[r²SCAN molecular dynamics] hydrogen-terminated silicon (100) in the 2×1 reconstruction (one H at each end of every dimer), one impact of a neutral 5 eV H atom, normal incidence, aimed 0.1 Å from the highest Si atom, on a line passing 0.58 Å from an H 1.4 Å above the top and 0.10 Å from an Si at the top, slab at 0 K, depths below the host's highest atom, negative above it (remark: the total energy wasn't well conserved; one trajectory, not a mean): E_kin,slab(t = 85 fs) = 2.03 eV, E_kin,slab(t = 205.3 fs) = 0.68 eV
[r²SCAN molecular dynamics] clean Cu(100), one impact of a neutral 25 eV Ar atom, θ = 0° from the surface normal, impact parameters b_1 = 0.95 Å and b_2 = 1.75 Å (both top-layer Cu), T_slab = 0 K, depth = 0 at the topmost host atom, negative above (remark: one trajectory, not a mean): E_kin,slab(t = 1.2 fs) = 0.00 eV, E_kin,slab(t = 7.1 fs) = 0.00 eV, E_kin,slab(t = 13 fs) = 0.00 eV, E_kin,slab(t = 19 fs) = 0.01 eV, E_kin,slab(t = 25.3 fs) = 0.32 eV, E_kin,slab(t = 29.9 fs) = 3.61 eV